formula  symmetry  theory  result
MgGa3  I4/mmm  r2SCAN  volume-normalised absorption cross-section of a small spherical particle in water over 400–700 nm 3.4 μm²/μm³; volume-normalised absorption cross-section of a small spherical particle in water over 700–1350 nm 1.2 μm²/μm³
Mg3Ir4Sn  Pmmm  r2SCAN  shear modulus 95.1 GPa; elastic modulus 241 GPa; Poisson's coefficient ν 0.27; density 13.1 g cm⁻³; bulk modulus (K) 174 GPa; universal anisotropy 0.25